Computed values

Na<sub>8</sub>GaAl<sub>4</sub>HSi<sub>6</sub>BO<sub>26</sub>F (P1) by DFT-r2SCAN → enthalpy of formation -2.7 eV atom⁻¹
Sc10Ru2Sn5 (Cm) by DFT-r2SCAN → D<sub>calc</sub> 5.48 g/cm³, energy relative to competing phases 71 meV per atom, cohesion energy 4.72 eV atom⁻¹, density of states at the Fermi level 0.55 per eV per atom
Cu3PaTe4 (P-43m) by r2SCAN+rVV10 → enthalpy of formation -0.2 eV atom⁻¹
RhHg<sub>4</sub> (Im-3m), (100) surface by r2SCAN+rVV10 → surface formation energy 1.1 J m-2
InZr<sub>2</sub>AsS<sub>2</sub> (P-3m1), (0001) surface by DFT-r2SCAN → surface formation energy 0.1 J m-2
Be<sub>2</sub>SiC<sub>2</sub> (P6<sub>3</sub>cm) by DFT-r2SCAN → volume per atom 8 Å³/atom
CrTi<sub>2</sub>N<sub>3</sub> (C2/m), (10-1) surface by DFT-r2SCAN → E<sub>vac</sub> − E<sub>F</sub> 3.3 eV
Cs<sub>2</sub>AgScCl<sub>6</sub> (Fm-3m) by r2SCAN+rVV10 → D<sub>calc</sub> 3.75 g/cm³, energy relative to competing phases -19 meV per atom, cohesion energy 3.86 eV atom⁻¹
NaSr<sub>2</sub>Co<sub>8</sub>Be<sub>3</sub>Si<sub>5</sub> (P4/mmm) by DFT-r2SCAN → enthalpy of formation -0.4 eV atom⁻¹
TaMo<sub>4</sub>Si (P4<sub>2</sub>/mmc), (116) surface by DFT-r2SCAN → E<sub>vac</sub> − E<sub>F</sub> 4.3 eV
Zr<sub>6</sub>O<sub>2</sub>N (P-31m) by DFT-r2SCAN → bulk modulus B 173 GPa
NaLa7Ru3Rh4Si5 (Imm2) by DFT-r2SCAN → bulk modulus B 49 GPa